Calculated properties

- Ta6Nb (R-3, no. 148), (10-10) surface plane, 10.6 Å film: r²SCAN mean distance to the nearest neighbour 2.765 Å, distance between the film's outermost nuclei 9.736 Å, shortest distance between two atoms 2.667 Å
- Ti4AlN3 (P63/mmc), S substituting for N (site 2 of 2), 4.17% S: TM (remark: doubtful: the moment doesn't fit the electron count, so bands are partly filled on this k-mesh) net spin moment of the cell 0.723 μB, largest spin moment on one atom 0.055 μB
- HfPtGa6 (R-3m, no. 166), Va_Pt^{0} center, 32-atom cell, from the pure elements: LDA (remark: doubtful: it includes the strain energy of another functional's geometry) formation energy 2.46 eV
- Au3Ag2Zn2 (C2/m, no. 12), (0 0 1) surface plane, 18.9 Å film: optB88-vdW work function 4.60 eV
- KLi6IrO6 (R-3m, no. 166), Ir_Li^{0} center, 28-atom cell: r2SCAN+D3(BJ)-ATM density of states within about 0.4 eV of the Fermi level 0.183 states/eV per atom, spin polarisation near the Fermi level -44.41 %, net spin moment of the cell 2 μB, largest spin moment on one atom 0.606 μB
- InAl4AsSb4 (R3m, no. 160): LDA theoretical gap between filled and empty levels 0.000 eV
- Ba2CoAgN (P4/mmm, no. 123), Va_Co^{0} center, 30-atom cell: r²SCAN (remark: doubtful) density of states within about 0.4 eV of the Fermi level 0.413 states/eV per atom, spin polarisation near the Fermi level -1.77 %, net spin moment of the cell 2.21 μB, largest spin moment on one atom 1.381 μB
- SrCaZn2Si2 (P-3m1), neutral Sr vacancy, 24-atom cell: GGA-PBEsol density of states within about 0.4 eV of the Fermi level 0.405 states/eV per atom
- α-TiAu, Rh_Au center, 1 in 16: HISS density of states within about 0.4 eV of the Fermi level 0.391 states/eV per atom
- AgAuAl2STe3 (P1, no. 1): r²SCAN (remark: doubtful: it includes the strain energy of another functional's geometry) energy of mixing from Ag2Al2STe3 and Au2Al2STe3 in the P1 structure 11.15 meV/atom
- La3BiO6 (R-3, no. 148), P_O center (site 2 of 2), 1 in 24: GGA-PBEsol substitution energy 5.13 eV
- Pd2In (Pnma), Pt substituting for Pd (site 1 of 2), 1 in 16: SevenNet-0 (machine-learned potential) substitution energy 0.11 eV
- Zr4FeAg (P4/mcc, no. 124): r²SCAN density of states within about 0.4 eV of the Fermi level 1.065 states/eV per atom
- TiAg2Al, (110) surface slab, about 8 Å thick, with W for the outermost Ti: GGA-PBEsol (remark: doubtful) density of states within about 0.2 eV of the Fermi level 0.820 states/eV per atom
- TlSbTeO6 (P312, no. 149), Tl_i^{0} center, 27-atom cell, from the pure elements: GGA-PBEsol formation energy 0.85 eV
- FeSi-type PdAl, (1 1 0) surface plane, 10.3 Å film: HSE06 theoretical band gap 0.00 eV
- CaNi2In2 (I4/mmm, no. 139): GGA-PBEsol elastic constant C33 111.0 GPa, elastic constant C44 23.80 GPa, Poisson's ratio (Hill average) 0.367, longitudinal speed of sound in a polycrystal 4.183 km/s, transverse speed of sound in a polycrystal 1.920 km/s, elastic Debye temperature 240.2 K
- Ru2CoPtAl4 (Cmmm), neutral Ru-on-Pt antisite, 32-atom cell, from the pure elements: BEEF-vdW (remark: doubtful: it includes the strain energy of another functional's geometry) formation energy 0.78 eV
- BaPtTe (P63/mmc, no. 194), (11-20) surface plane, 6.9 Å film: MGGAC electron affinity 2.78 eV
- Zr3PtPd2Al3 (P-62m, no. 189), (10-10) surface plane, 6.0 Å film: GGA-PBEsol work function 3.60 eV
- Pd8Al (I4/mmm, no. 139), (0 0 1) surface plane, 5.8 Å film: GGA-PBEsol density of states within about 0.2 eV of the Fermi level 1.269 states/eV per atom
- WPd6Zn (P4/mmm, no. 123), Va_Zn^{0} center, 32-atom cell, from the pure elements: HSE06 (remark: doubtful: it includes the strain energy of another functional's geometry) formation energy 2.43 eV
- gallium(II) oxide (Immm, no. 71), Si_Ga center, 1 in 18: r²SCAN lattice constant a 3.251 Å, lattice constant b 3.971 Å, lattice constant c 8.239 Å, mean distance from the doped site to its 4 nearest neighbours 1.783 Å, change in volume per atom -0.614 %
- ScRhCu4 (F-43m, no. 216), Hf_Sc center, 1 in 4: HSE06 density of states within about 0.4 eV of the Fermi level 0.508 states/eV per atom